DFT results

With HSE06 (relaxed in HSE06), we obtain for an O vacancy in amorphous InGaZnO4 of low density (4.75 g/cm³) (mean over samples) (remark: a learned potential made the glass; not checked against measurements; the RPA puts such levels lower in energy) a transition level below conduction band (+2/0, between each charge's most stable site) of 0.23 eV.